Q: What does PBEsol give for the band of the O-H stretch of OH bonded to Hf (the 3rd highest in wavenumber of 3 such; one mode per cell) at the reacting site before the step Hf-O-H* + SiMe3(NMe2) → Hf-O-SiMe3* + HNMe2 (earlier: HfCl4 binds at O-H and loses Cl as HCl, then H2O replaces the grafted group's Cl with OH, releasing HCl (three times)) on (101)-oriented alpha-cristobalite SiO₂ with 4.9 Q3 Si-OH surface sites per nm² (simulation cell of 1.6 nm²) (remark: such values missed their lab check in r2SCAN+rVV10)?
A: The harmonic frequency is 3708 cm-1.